Relaxed structures from a DFT study of these cases:
- W on Ga's site with added H near the interface of amorphous Al2O3 on β-Ga2O3(-201)
- W on Ga's site near the interface of amorphous Al2O3 on β-Ga2O3(-201)

They can include metastable forms and reference structures, such as a clean host or a free molecule. Learned potentials proposed many of the starting structures, and made any amorphous part.

A periodic cell (Al48Ga59O162W, charge +4, net moment 1 μB), relaxed in r2SCAN:
270
Lattice="10.5862 0 0 0.3246 10.5813 0 0 0 25.3893" pbc="T T T"
Al 0.457 9.943 0.004
Ga 5.971 8.666 0.118
Ga 3.681 6.658 0.185
Ga 9.889 2.267 0.316
Ga 7.834 0.131 0.397
Ga 1.689 4.245 0.394
O 3.37 4.86 0.831
O 5.438 6.937 0.808
O 0.991 2.692 1.096
O 0.391 5.509 1.08
O 7.597 9.076 1.051
O 4.774 9.922 1.105
O 9.6 0.475 1.173
O 3.898 1.897 1.223
O 6.213 4.002 1.154
O 8.381 6.122 1.155
O 6.675 1.407 1.284
O 2.617 7.678 1.281
O 10.485 8.497 1.299
O 1.856 10.434 1.306
O 8.837 3.37 1.426
Ga 4.363 3.746 2.032
Ga 6.462 5.871 2.002
Ga 3.225 9.255 2.125
Ga 2.095 1.587 2.18
Ga 1.031 7.189 2.199
Ga 8.694 8.019 2.166
Ga 5.116 0.75 2.356
Ga 7.298 2.873 2.456
Ga 9.379 4.942 2.454
Ga 10.851 10.12 2.606
O 2.808 3.169 3.177
O 4.948 5.272 3.151
O 9.897 6.707 3.243
O 7.139 7.335 3.172
O 3.346 0.362 3.254
O 5.525 2.497 3.317
O 7.664 4.621 3.344
O 2.068 6.057 3.433
O 1.496 8.836 3.389
O 0.67 1.068 3.523
O 4.28 8.192 3.465
O 9.283 9.434 3.467
O 10.503 3.937 3.604
O 6.45 10.254 3.557
O 8.331 1.773 3.661
Ga 1.658 4.359 3.9
Ga 3.797 6.482 3.93
Ga 6.006 8.51 4.005
Ga 10.031 2.25 4.147
Ga 7.814 0.081 4.152
Ga 3.305 0.379 5.06
Ga 5.467 2.561 5.132
Ga 9.737 6.89 5.09
Ga 7.534 4.785 5.165
Ga 1.354 8.952 5.205
O 9.245 5.21 5.704
O 0.839 7.272 5.719
O 4.891 0.951 5.759
O 7.076 3.102 5.784
O 3.029 9.425 5.786
O 1.598 4.407 5.866
O 6.396 5.964 5.948
O 3.649 6.53 5.897
O 8.589 8.045 5.933
O 5.844 8.7 5.915
O 7.689 0.265 6.012
O 2.218 1.731 5.959
O 9.982 2.401 6.048
O 4.219 3.72 6.003
O 10.761 10.147 5.979
W 2.664 3.212 6.934
Ga 8.063 2.007 7.039
Ga 10.154 4.181 6.998
Ga 4.903 5.465 7.011
Ga 1.891 6.317 6.956
Ga 7.065 7.485 6.972
Ga 4.109 8.358 6.955
Ga 9.198 9.54 6.994
Ga 6.271 10.445 6.983
Ga 0.353 1.028 7.058
O 0.357 5.64 7.935
O 9.284 0.781 8.035
O 6.508 1.434 8.006
O 1.05 2.967 8.017
O 8.707 3.547 8.035
O 3.078 4.943 7.984
O 5.274 7.131 8
O 2.539 7.788 7.973
O 7.46 9.215 8.001
O 4.709 9.902 7.978
O 1.551 0.08 8.171
O 3.703 2.204 8.203
O 5.88 4.301 8.191
O 8.11 6.39 8.188
O 10.289 8.496 8.191
Ga 3.242 0.438 8.832
Ga 7.561 4.767 8.839
Ga 9.789 6.833 8.811
Ga 1.374 8.963 8.793
Ga 5.457 2.639 8.864
Ga 9.178 0.929 9.922
Ga 2.978 5.168 9.929
Ga 5.17 7.278 9.893
Ga 7.344 9.376 9.887
Ga 0.794 3.067 9.972
O 0.326 1.352 10.351
O 2.527 3.456 10.377
O 4.688 5.583 10.399
O 6.878 7.681 10.403
O 9.051 9.805 10.393
O 5.848 0.018 10.595
O 3.118 0.661 10.634
O 8.009 2.147 10.616
O 10.191 4.281 10.596
O 1.805 6.375 10.62
O 3.991 8.482 10.594
O 1.262 9.121 10.628
O 5.28 2.782 10.673
O 7.454 4.904 10.68
O 9.668 7.003 10.654
Ga 1.349 0.294 11.657
Ga 6.479 1.54 11.682
Ga 3.535 2.429 11.713
Ga 8.65 3.685 11.686
Ga 5.697 4.553 11.746
Ga 0.246 5.801 11.707
Ga 7.883 6.65 11.732
Ga 2.45 7.898 11.672
Ga 10.079 8.752 11.677
Ga 4.647 9.999 11.657
O 1.963 1.842 12.618
O 10.698 10.311 12.61
O 4.729 1.183 12.717
O 6.924 3.309 12.744
O 4.118 3.988 12.66
O 6.314 6.093 12.7
O 8.529 8.189 12.658
O 2.883 9.634 12.67
O 7.532 0.446 12.818
O 9.728 2.584 12.792
O 1.312 4.684 12.805
O 9.116 5.424 12.767
O 0.693 7.551 12.77
O 5.694 8.914 12.818
O 3.471 6.853 12.91
Ga 9.218 0.92 13.362
Ga 0.812 3.032 13.414
Ga 7.371 9.359 13.431
Ga 2.957 5.178 13.474
Ga 5.152 7.289 13.487
Al 4.68 1.221 14.532
Al 2.812 9.746 14.453
Al 6.892 3.393 14.559
Al 9.143 5.503 14.611
Al 0.577 7.648 14.605
O 4.476 10.162 14.948
O 6.311 1.761 14.988
O 1.309 0.265 15.139
O 8.56 3.874 15.067
O 0.203 5.975 15.096
O 2.185 8.241 15.147
O 9.092 0.986 15.187
O 0.744 2.937 15.227
O 5.669 4.543 15.215
O 3.535 2.324 15.342
O 2.885 5.063 15.268
O 8.015 6.69 15.308
O 5.332 7.385 15.317
O 7.274 9.503 15.261
O 9.999 8.764 15.386
Al 6.438 6.088 15.938
Al 1.873 1.738 16.007
Al 7.334 0.685 16.092
Al 4.075 3.905 16.102
Al 9.648 2.747 16.231
Al 5.579 9.056 16.178
Al 10.524 10.358 16.162
Al 1.369 5.158 16.45
Al 8.474 8.288 16.42
Al 2.365 8.308 16.955
O 5.696 0.135 17.104
O 0.117 1.38 17.122
O 7.971 2.255 17.064
O 10.483 4.187 17.191
O 8.737 10.194 17.235
O 1.52 6.786 17.338
O 6.752 8.068 17.334
O 3.967 9.063 17.257
O 2.666 4.163 17.42
O 6.947 5.243 17.393
O 1.058 9.456 17.45
O 2.629 1.049 17.541
O 5.114 3.491 17.684
O 9.321 7.197 17.696
Al 4.114 0.151 17.917
Al 6.99 3.41 18.097
Al 1.11 0.436 18.257
Al 8.226 5.939 18.364
Al 7.702 0.466 18.746
Al 3.818 4.108 18.723
Al 0.335 7.428 18.665
Al 10.217 4.112 18.923
O 8.466 4.246 18.995
Al 6.602 8.237 19.11
O 6.655 1.888 19.199
O 10.683 5.769 19.554
O 2.057 7.912 19.633
O 4.365 0.441 19.669
O 4.155 5.563 19.656
O 7.484 6.795 19.721
O 4.902 8.328 19.714
O 7.528 9.605 19.715
O 1.072 0.188 19.935
O 9.108 0.707 19.872
O 0.452 2.88 19.874
O 10.25 8.633 19.905
O 3.483 2.934 20.002
Al 3.573 7.171 20.113
Al 5.201 2.063 20.284
Al 1.942 3.086 20.814
Al 4.406 9.705 20.791
Al 10.564 1.306 20.946
Al 1.206 9.102 20.869
Al 8.987 9.546 20.925
O 5.81 3.716 20.954
Al 5.014 5.296 21.322
Al 0.317 5.824 21.299
Al 7.968 6.468 21.392
O 1.658 4.671 21.664
O 9.239 5.234 21.845
O 4.055 6.857 21.804
O 2.887 9.444 21.751
O 1.561 1.824 21.943
O 8.626 8.009 21.942
O 10.566 10.246 21.912
O 5.381 1.475 21.981
O 0.868 7.351 21.986
O 6.386 6.234 22.069
O 5.514 9.31 22.102
O 9.47 2.198 22.208
O 8.12 10.554 22.295
Al 6.135 0.067 22.745
Al 5.605 3.142 22.747
O 4.289 4.407 22.758
Al 5.463 7.625 22.821
Al 8.887 3.738 22.883
Al 9.236 0.64 23.208
Al 2.651 4.764 23.152
O 7.195 3.709 23.479
Al 3.099 9.399 23.542
Al 1.741 1.712 23.666
Al 0.967 7.369 23.724
Al 8.611 8.257 23.697
O 6.901 7.943 24.001
O 3.051 0.521 24.092
O 2.067 3.399 24.133
O 2.167 6.116 24.219
O 9.861 7.025 24.245
O 4.251 8.135 24.196
O 0.23 1.03 24.347
O 1.518 8.95 24.254
O 5.274 2.426 24.403
O 9.757 4.111 24.416
O 9.39 9.721 24.396
O 6.205 10.497 24.508
O 8.254 1.669 24.671
Al 4.487 0.981 25.104
Al 6.828 2.888 25.112
Al 9.578 5.637 25.286

A periodic cell (Al48Ga59O162W, net moment 1 μB), relaxed in r2SCAN:
270
Lattice="10.5862 0 0 0.3246 10.5813 0 0 0 25.3893" pbc="T T T"
Al 0.461 9.935 0.021
Ga 5.97 8.68 0.118
Ga 3.68 6.656 0.211
Ga 9.879 2.255 0.34
Ga 7.828 0.143 0.411
Ga 1.69 4.235 0.435
O 3.378 4.855 0.818
O 5.449 6.94 0.778
O 7.604 9.076 1.03
O 0.984 2.672 1.082
O 0.399 5.515 1.067
O 4.764 9.953 1.095
O 9.592 0.467 1.171
O 3.88 1.911 1.234
O 6.205 4.017 1.154
O 8.389 6.133 1.155
O 6.651 1.431 1.256
O 2.61 7.693 1.274
O 10.489 8.49 1.301
O 1.85 10.429 1.306
O 8.812 3.385 1.399
Ga 6.457 5.881 2.014
Ga 4.342 3.76 2.081
Ga 2.077 1.599 2.224
Ga 1.041 7.187 2.236
Ga 8.692 8.021 2.175
Ga 3.216 9.273 2.157
Ga 5.072 0.787 2.41
Ga 7.273 2.892 2.473
Ga 9.38 4.944 2.47
Ga 10.842 10.111 2.621
O 4.94 5.309 3.121
O 7.125 7.356 3.148
O 2.766 3.207 3.165
O 3.32 0.382 3.29
O 5.508 2.52 3.325
O 7.666 4.634 3.35
O 9.898 6.711 3.251
O 2.078 6.036 3.42
O 4.295 8.188 3.403
O 1.492 8.833 3.398
O 9.261 9.439 3.447
O 0.628 1.075 3.479
O 6.456 10.253 3.506
O 8.327 1.755 3.585
O 10.518 3.924 3.564
Ga 1.653 4.365 4.048
Ga 3.792 6.499 3.956
Ga 5.994 8.529 4.011
Ga 10.007 2.257 4.15
Ga 7.798 0.092 4.152
Ga 3.201 0.496 5.144
Ga 9.752 6.888 5.121
Ga 5.405 2.644 5.181
Ga 7.561 4.772 5.198
Ga 1.38 8.959 5.238
O 4.888 0.969 5.721
O 7.096 3.079 5.742
O 9.261 5.215 5.723
O 0.844 7.289 5.737
O 3.073 9.413 5.742
O 4.325 3.907 5.925
O 1.45 4.541 5.92
O 6.44 5.989 5.939
O 3.677 6.626 5.859
O 8.611 8.058 5.943
O 5.873 8.716 5.893
O 7.686 0.252 5.99
O 2.006 1.617 5.969
O 9.855 2.386 5.993
O 10.772 10.144 5.977
Ga 4.11 8.343 6.929
Ga 0.461 1.084 7.007
Ga 8.116 2.021 7.002
W 2.681 3.262 6.988
Ga 10.249 4.154 6.991
Ga 4.909 5.428 6.957
Ga 1.894 6.278 6.96
Ga 7.074 7.499 6.966
Ga 9.227 9.572 6.994
Ga 6.262 10.478 6.966
O 9.311 0.755 8.011
O 6.58 1.424 8.007
O 0.848 2.852 7.991
O 8.724 3.566 8.024
O 3.159 5.096 7.977
O 0.363 5.649 8.02
O 5.305 7.133 7.981
O 2.538 7.79 7.967
O 7.47 9.223 7.995
O 4.738 9.859 7.979
O 1.551 0.05 8.241
O 3.802 2.108 8.236
O 5.906 4.311 8.229
O 8.099 6.42 8.222
O 10.276 8.512 8.227
Ga 3.261 0.441 8.793
Ga 5.466 2.625 8.819
Ga 7.584 4.764 8.821
Ga 9.789 6.839 8.81
Ga 1.382 8.952 8.792
Ga 5.177 7.262 9.85
Ga 9.192 0.91 9.869
Ga 0.781 3.041 9.86
Ga 2.987 5.164 9.858
Ga 7.349 9.367 9.859
O 0.304 1.355 10.417
O 2.499 3.466 10.371
O 4.678 5.593 10.439
O 6.867 7.688 10.432
O 9.04 9.807 10.426
O 3.122 0.634 10.642
O 8.034 2.117 10.633
O 10.214 4.242 10.631
O 4.005 8.449 10.616
O 1.254 9.089 10.649
O 6.184 10.579 10.61
O 5.302 2.776 10.671
O 7.474 4.898 10.686
O 1.828 6.344 10.66
O 9.669 6.99 10.673
Ga 1.353 0.28 11.638
Ga 4.645 9.986 11.64
Ga 6.483 1.529 11.661
Ga 3.532 2.414 11.659
Ga 8.667 3.659 11.666
Ga 5.701 4.534 11.716
Ga 0.26 5.768 11.69
Ga 7.892 6.633 11.72
Ga 2.457 7.875 11.668
Ga 10.086 8.736 11.675
O 1.986 1.817 12.636
O 10.708 10.286 12.641
O 4.734 1.173 12.719
O 6.932 3.298 12.744
O 4.124 3.96 12.663
O 6.325 6.069 12.716
O 8.532 8.173 12.678
O 2.878 9.61 12.676
O 7.521 0.447 12.842
O 9.714 2.583 12.838
O 1.302 4.68 12.848
O 9.121 5.414 12.779
O 0.689 7.533 12.79
O 5.685 8.912 12.837
O 3.464 6.848 12.949
Ga 9.22 0.903 13.356
Ga 0.822 3.006 13.396
Ga 7.369 9.352 13.422
Ga 2.967 5.154 13.46
Ga 5.16 7.273 13.472
Al 2.792 9.734 14.444
Al 4.668 1.211 14.522
Al 6.886 3.382 14.541
Al 9.138 5.495 14.602
Al 0.564 7.642 14.604
O 4.451 10.153 14.944
O 6.296 1.76 15.002
O 1.296 0.252 15.146
O 8.544 3.874 15.081
O 0.19 5.973 15.117
O 9.085 0.986 15.191
O 0.74 2.924 15.225
O 5.665 4.532 15.21
O 2.166 8.236 15.164
O 2.881 5.052 15.268
O 8.012 6.679 15.317
O 5.332 7.375 15.317
O 7.264 9.492 15.26
O 3.525 2.311 15.355
O 9.987 8.756 15.399
Al 6.432 6.072 15.924
Al 1.856 1.72 16.013
Al 7.306 0.675 16.117
Al 4.063 3.898 16.099
Al 9.64 2.734 16.217
Al 5.562 9.055 16.169
Al 10.499 10.356 16.176
Al 1.357 5.155 16.446
Al 8.46 8.295 16.428
Al 2.341 8.31 16.97
O 5.645 0.13 17.064
O 0.109 1.378 17.126
O 7.972 2.255 17.071
O 10.475 4.177 17.188
O 8.724 10.201 17.236
O 1.504 6.781 17.345
O 6.748 8.079 17.338
O 3.95 9.05 17.261
O 2.645 4.168 17.43
O 6.928 5.245 17.396
O 2.606 1.038 17.549
O 1.04 9.459 17.453
O 5.092 3.511 17.665
O 9.31 7.189 17.703
Al 4.093 0.142 17.918
Al 6.972 3.401 18.094
Al 1.078 0.429 18.288
Al 8.209 5.939 18.363
Al 3.808 4.109 18.723
Al 0.326 7.417 18.688
Al 7.793 0.537 18.817
Al 10.215 4.1 18.92
O 8.461 4.25 18.989
Al 6.625 8.268 19.112
O 6.621 1.909 19.17
O 10.703 5.742 19.555
O 2.102 7.902 19.62
O 4.365 0.439 19.668
O 4.172 5.556 19.658
O 7.48 6.802 19.721
O 4.921 8.335 19.711
O 7.542 9.631 19.705
O 9.144 0.685 19.886
O 0.464 2.867 19.858
O 10.298 8.581 19.92
O 1.167 0.168 19.956
O 3.486 2.933 20.002
Al 3.606 7.17 20.112
Al 5.212 2.06 20.279
Al 1.938 3.062 20.82
Al 1.228 9.098 20.849
Al 4.41 9.707 20.795
Al 10.527 1.27 20.901
Al 9.054 9.601 20.863
O 5.813 3.714 20.968
Al 5.029 5.293 21.337
Al 0.326 5.816 21.304
Al 7.986 6.491 21.393
O 1.664 4.654 21.669
O 9.24 5.234 21.836
O 4.086 6.855 21.798
O 2.912 9.42 21.768
O 8.643 8.028 21.923
O 10.598 10.235 21.919
O 5.393 1.469 21.977
O 1.572 1.817 21.955
O 0.904 7.321 21.998
O 6.407 6.233 22.075
O 5.542 9.31 22.083
O 9.495 2.206 22.233
O 8.142 10.547 22.314
Al 6.158 0.063 22.744
Al 5.607 3.131 22.762
O 4.29 4.404 22.765
Al 5.482 7.636 22.824
Al 8.891 3.731 22.893
Al 9.259 0.642 23.211
Al 2.649 4.754 23.169
O 7.193 3.7 23.489
Al 3.102 9.404 23.557
Al 1.739 1.713 23.677
Al 0.978 7.365 23.732
Al 8.625 8.284 23.673
O 6.916 7.956 23.99
O 3.056 0.525 24.1
O 2.063 3.4 24.149
O 2.191 6.126 24.213
O 9.865 7.034 24.236
O 4.266 8.152 24.186
O 1.524 8.947 24.259
O 0.237 1.022 24.355
O 5.271 2.414 24.407
O 9.757 4.139 24.405
O 9.411 9.722 24.398
O 6.201 10.493 24.499
O 8.259 1.667 24.672
Al 4.49 0.967 25.143
Al 6.821 2.878 25.144
Al 9.584 5.651 25.292

A periodic cell (Al48Ga59O162W, charge +2, net moment 1 μB), relaxed in r2SCAN:
270
Lattice="10.5862 0 0 0.3246 10.5813 0 0 0 25.3893" pbc="T T T"
Al 0.469 9.94 0.012
Ga 5.983 8.672 0.114
Ga 3.689 6.657 0.192
Ga 9.897 2.266 0.326
Ga 7.847 0.135 0.404
Ga 1.694 4.25 0.394
O 3.377 4.858 0.839
O 5.452 6.938 0.803
O 0.997 2.698 1.104
O 0.397 5.518 1.081
O 7.602 9.083 1.058
O 4.776 9.928 1.109
O 9.608 0.474 1.186
O 3.897 1.9 1.226
O 6.222 4.006 1.154
O 8.39 6.13 1.162
O 6.671 1.41 1.28
O 2.626 7.677 1.29
O 10.493 8.493 1.311
O 1.862 10.429 1.315
O 8.846 3.374 1.435
Ga 4.366 3.746 2.047
Ga 6.469 5.876 2.01
Ga 3.231 9.26 2.14
Ga 2.097 1.589 2.191
Ga 1.04 7.187 2.214
Ga 8.699 8.021 2.172
Ga 5.107 0.76 2.373
Ga 7.297 2.879 2.457
Ga 9.39 4.944 2.459
Ga 10.856 10.116 2.617
O 4.953 5.282 3.148
O 2.812 3.17 3.191
O 7.14 7.344 3.172
O 3.34 0.37 3.273
O 5.525 2.507 3.314
O 9.903 6.707 3.257
O 7.674 4.627 3.351
O 2.075 6.046 3.438
O 4.29 8.189 3.449
O 1.498 8.832 3.402
O 0.663 1.074 3.516
O 9.283 9.434 3.469
O 8.329 1.766 3.634
O 10.515 3.938 3.602
O 6.452 10.257 3.55
Ga 1.667 4.353 3.941
Ga 3.8 6.487 3.938
Ga 6.005 8.52 4.008
Ga 7.813 0.084 4.149
Ga 10.021 2.254 4.143
Ga 3.234 0.455 5.095
Ga 5.439 2.602 5.14
Ga 9.752 6.885 5.111
Ga 7.559 4.778 5.181
Ga 1.369 8.953 5.226
O 9.267 5.206 5.726
O 0.855 7.267 5.732
O 4.87 0.976 5.753
O 7.079 3.097 5.769
O 3.05 9.427 5.771
O 1.595 4.413 5.89
O 6.425 5.973 5.949
O 3.662 6.57 5.882
O 8.61 8.051 5.947
O 5.86 8.708 5.908
O 7.687 0.26 6.002
O 2.099 1.668 6.011
O 9.903 2.399 6.016
O 4.278 3.796 5.994
O 10.779 10.15 5.991
Ga 4.117 8.357 6.939
Ga 0.427 1.072 7.035
Ga 8.091 2.007 7.011
W 2.69 3.236 6.973
Ga 10.188 4.144 7.011
Ga 4.914 5.444 6.984
Ga 1.912 6.307 6.966
Ga 7.078 7.493 6.976
Ga 9.223 9.561 7.003
Ga 6.269 10.46 6.96
O 9.301 0.768 8.019
O 6.526 1.434 7.996
O 0.937 2.868 7.997
O 8.71 3.545 8.041
O 3.135 5.003 7.988
O 0.378 5.625 7.959
O 5.29 7.134 7.989
O 2.552 7.785 7.978
O 7.466 9.223 7.997
O 4.725 9.9 7.975
O 1.559 0.052 8.212
O 3.712 2.203 8.22
O 5.9 4.306 8.212
O 8.12 6.396 8.2
O 10.296 8.488 8.202
Ga 3.248 0.429 8.828
Ga 7.576 4.767 8.839
Ga 9.804 6.823 8.809
Ga 1.382 8.953 8.801
Ga 5.477 2.638 8.855
Ga 9.174 0.924 9.895
Ga 0.773 3.056 9.914
Ga 2.975 5.173 9.913
Ga 5.164 7.279 9.874
Ga 7.339 9.377 9.876
O 0.308 1.353 10.378
O 2.503 3.462 10.359
O 4.68 5.592 10.413
O 6.869 7.684 10.405
O 9.043 9.806 10.396
O 5.843 0.015 10.597
O 3.119 0.661 10.636
O 8.005 2.138 10.614
O 10.19 4.271 10.601
O 1.804 6.371 10.632
O 3.988 8.478 10.598
O 1.251 9.109 10.64
O 5.276 2.78 10.669
O 7.455 4.904 10.684
O 9.666 6.998 10.656
Ga 1.337 0.293 11.654
Ga 6.472 1.538 11.681
Ga 3.522 2.427 11.693
Ga 8.649 3.675 11.679
Ga 5.691 4.552 11.739
Ga 0.242 5.792 11.706
Ga 7.878 6.648 11.726
Ga 2.443 7.896 11.677
Ga 10.074 8.749 11.677
Ga 4.64 10 11.659
O 1.961 1.839 12.617
O 4.105 3.986 12.649
O 10.69 10.304 12.621
O 4.722 1.183 12.72
O 6.916 3.305 12.74
O 6.31 6.09 12.701
O 8.52 8.187 12.657
O 2.871 9.63 12.67
O 7.525 0.444 12.819
O 9.717 2.581 12.801
O 1.304 4.682 12.813
O 9.11 5.424 12.766
O 0.682 7.547 12.781
O 5.69 8.911 12.816
O 3.463 6.854 12.921
Ga 9.211 0.915 13.369
Ga 0.807 3.024 13.41
Ga 7.365 9.359 13.437
Ga 2.951 5.174 13.473
Ga 5.148 7.288 13.487
Al 4.663 1.213 14.54
Al 2.785 9.744 14.453
Al 6.881 3.389 14.555
Al 9.129 5.507 14.606
Al 0.557 7.652 14.615
O 4.45 10.149 14.928
O 6.295 1.761 14.985
O 1.289 0.271 15.13
O 8.547 3.88 15.055
O 0.186 5.976 15.097
O 9.079 0.994 15.19
O 0.732 2.94 15.224
O 5.657 4.544 15.202
O 2.163 8.243 15.158
O 3.516 2.321 15.346
O 2.872 5.062 15.268
O 7.999 6.691 15.303
O 5.319 7.383 15.319
O 7.257 9.5 15.262
O 9.976 8.768 15.393
Al 6.426 6.084 15.933
Al 1.847 1.731 16.017
Al 7.293 0.691 16.13
Al 4.058 3.904 16.102
Al 9.63 2.747 16.221
Al 5.552 9.062 16.177
Al 10.489 10.365 16.182
Al 8.452 8.302 16.434
Al 1.349 5.16 16.453
O 5.63 0.145 17.05
O 7.958 2.28 17.045
Al 2.336 8.316 16.976
O 0.104 1.39 17.121
O 10.463 4.188 17.184
O 8.713 10.214 17.241
O 1.49 6.789 17.334
O 6.739 8.082 17.336
O 3.944 9.06 17.258
O 2.64 4.171 17.426
O 6.933 5.246 17.389
O 1.035 9.473 17.443
O 2.601 1.048 17.546
O 5.089 3.515 17.657
O 9.303 7.192 17.697
Al 4.086 0.152 17.922
Al 6.968 3.404 18.094
Al 1.074 0.438 18.286
Al 8.212 5.934 18.364
Al 3.806 4.11 18.721
Al 0.318 7.412 18.687
Al 7.784 0.523 18.835
Al 10.208 4.094 18.92
O 8.456 4.245 18.991
Al 6.62 8.257 19.115
O 6.621 1.903 19.16
O 10.695 5.738 19.55
O 2.101 7.9 19.611
O 4.366 0.436 19.67
O 4.173 5.555 19.658
O 7.479 6.794 19.719
O 4.92 8.329 19.717
O 7.536 9.619 19.715
O 9.137 0.674 19.9
O 0.46 2.858 19.85
O 10.298 8.575 19.921
O 1.164 0.163 19.953
O 3.489 2.929 19.996
Al 3.602 7.166 20.113
Al 5.212 2.055 20.274
Al 1.939 3.054 20.806
Al 1.232 9.095 20.839
Al 4.408 9.702 20.794
Al 10.529 1.263 20.897
Al 9.056 9.587 20.863
O 5.818 3.711 20.961
Al 5.033 5.291 21.328
Al 0.33 5.812 21.296
Al 7.989 6.48 21.389
O 1.666 4.646 21.658
O 9.249 5.229 21.844
O 4.082 6.848 21.804
O 2.909 9.412 21.765
O 1.574 1.81 21.944
O 8.648 8.017 21.92
O 10.603 10.228 21.927
O 5.404 1.467 21.977
O 0.914 7.31 21.998
O 6.41 6.229 22.075
O 5.527 9.307 22.099
O 9.501 2.199 22.242
O 8.145 10.525 22.333
Al 6.158 0.057 22.742
Al 5.617 3.132 22.745
O 4.301 4.403 22.766
Al 5.484 7.625 22.819
Al 8.903 3.73 22.889
Al 2.656 4.751 23.147
Al 9.267 0.635 23.202
O 7.204 3.701 23.483
Al 3.108 9.391 23.547
Al 1.745 1.705 23.659
Al 0.98 7.359 23.727
Al 8.627 8.292 23.66
O 6.921 7.954 23.997
O 3.057 0.515 24.097
O 2.074 3.392 24.138
O 2.18 6.101 24.229
O 9.867 7.042 24.243
O 4.266 8.13 24.199
O 1.533 8.937 24.27
O 0.247 1.025 24.366
O 5.279 2.421 24.403
O 9.761 4.129 24.424
O 9.413 9.726 24.416
O 6.205 10.494 24.508
O 8.265 1.675 24.69
Al 4.493 0.975 25.111
Al 6.832 2.882 25.115
Al 9.583 5.657 25.287
